Q: What does transition-state theory on optB88-vdW//r2SCAN+rVV10 give for MoOCl4 adsorbed on a full inhibitor layer of trimethoxy(propyl)silane (bound by Si(nPr)(OMe)3 + H* → SiC5H13O2* + CH4O; 2.8 per nm²), less one molecule per cell, on a-SiO2 (4.1 OH/nm²) (in-plane cell area 1.45 nm², pressure of the gas 10 Pa) (remark: not checked against measurements; one patch of a glass that a learned potential made; the slab has a lower form; with estimated vibrations)?
A: The log₁₀ of the equilibrium fractional surface coverage of the undissociated molecule at 400 °C, reactions excluded is -4.4.